| crystal | symmetry | theory | result |
|---|---|---|---|
| Pd6Ba2SbP | R-3m, No. 166 | r²SCAN | volume 22.2 Å³ per atom |
| ZrMn2Ni9 | P4/mmm | r²SCAN | magnetisation 0.93 T; spin polarisation at Fermi level -10 % |
| Ca2Pd4AlSn3 | P-4m2 | r²SCAN | formation energy -0.72 eV per atom |
| Sn3Zn5Sr2 | Ibam, No. 72 | r²SCAN | calculated band gap 0.00 eV |
| Nb6InSi | Pm-3 | r²SCAN | colour CIELAB (L*) 79; colour CIELAB (a*) 0.00; colour CIELAB (b*) 2; colour CIELAB (C*) 3 |
| Zn2Au2La3Si4 | Immm, No. 71 | r²SCAN | interband ε2 (3 eV) 15; interband ε2 (5 eV) 8.8 |
| InY4N3 | P63/mmc, No. 194 | r²SCAN | wavelength (dip in reflectance) 430 nm; reflectance (dip in reflectance) 23 % |
| Ba6Mn5O16 | Cmce | r2SCAN+U | distance to the next valence band of its spin 0.00 eV |